{"formula": "I5InLa4", "sg": "C2/m", "case": "species: In, start: crystal", "xc": "optB86b-vdW", "remark": "the crystal is unstable", "energy to give off solid In [eV per In atom]": 0.44}